Calculated properties

When Al at the Σ5 (001) twist grain boundary in fcc Rh (one solute atom per 0.72 nm²) is calculated with DFT (PBEsol) (remark: only its sign in r2SCAN was checked against measurements), the Rice-Wang change in the work of separation per solute atom (negative if embrittling) (solute left where the cleavage finds it) is -0.05 eV.

When gaseous GaF3(PMe3) (name: trifluoro(trimethylphosphine)gallium) is calculated with ωB97X-D3(BJ), the Ga-F distance (center to ligand) is 1.773 Å, the Ga-P distance is 2.370 Å, the F-Ga-F angle is 115 degrees, the smallest F-Ga-P angle is 102 degrees and the largest F-Ga-P angle is 105 degrees.

We ran r2SCAN meta-GGA on B at the Σ3(111)[1-10] symmetric tilt CTB of fcc Ir (interstitial solute, 5.21×10¹⁴ atoms/cm²) (remark: the solute's site lies off the boundary plane) and found that its shortest B-Ir distance is 2.07 Å, its Bader charge of the B solute is 0.37 e and its expansion normal to the boundary, relative to the clean one is 0.30 Å.

When copper replacing hafnium (Cu_Hf) in monoclinic hafnium(IV) oxide (charge -1, spin 1, about C1 symmetry, nucleus: Cu with 6 O at 1.92 to 2.31 Å, part of the defect and with the most spin) is calculated with r²SCAN on HSE06 geometries (remark: transition-metal guests' couplings missed their lab check; the ground state is unsure; much of the isotropic part may be the PAW potential's error; the orbital term is left out, and may be large), the isotropic ⁶³Cu hyperfine coupling a is -245 MHz.

We ran r²SCAN-D4//PBE0-D3(BJ) on the gas-phase reaction [RhCl(PF3)2]2 → 2 RhCl(PF3)2 (remark: not checked against measurements) and found that its dissociation enthalpy at 298 K is 217.7 kJ/mol.

When a trivalent silicon defect bonded to three carbon atoms near the interface of SiO2 on the polar faces of 4H-SiC (0.8 Å into the 4H-SiC from interface 1, the Si face, (0001), of 4H-SiC against SiO2, total charge -1, reaction: Si-H + H in a bond of the channel → bare Si + H2) is calculated with HSE06 hybrid DFT (remark: one path at one site in one model; the bonds that change differ from those named; an end point may not be fully relaxed; the path dips below its end; the reactants have a lower arrangement; this method missed its lab check), the reaction energy (final less initial state) is -0.76 eV.

When the second transition state in the aqueous cleavage of the Si-N bond of Si(OSi(OH)3)(OH)2-NHSiH3 (a cluster model of nitride with silica on it) by water (helped by H3PO4) (3 further explicit waters, etchant at 1 mol/L, associative path; at this point: Si-N breaks and H transfer) is calculated with B3LYP-D4/C-PCM, the Si-N distance (bond to the leaving group) is 2.442 Å and the magnitude of the imaginary frequency is 214 cm-1.

We ran ωB97M(2)//PBE0-D3(BJ) on the gas-phase reaction Y(OSiMe3)3 → Y(OSiMe3)2 + OSiMe3 (remark: not checked against measurements) and found that its bond dissociation enthalpy at 298 K is 533.1 kJ/mol.